- AgHg₂InTe₄ (I4̄): r2SCAN+rVV10 elastic shear modulus 13 GPa, E-modulus 36 GPa